When HfSi on Si(111), with segregated Li is calculated with r²SCAN, the interface energy is 0.97 J/m2. We ran r²SCAN on IrO2 on Si(111) and found that its interface energy is -5.72 J/m2. We ran r²SCAN on a LaIr₂ contact on 4H-SiC(0001̄) and found that its interface energy is 1.13 J/m2. We ran r²SCAN on a ZrAl₃ contact on 4H-SiC(0001̄) and found that its interface energy is 1.86 J/m2.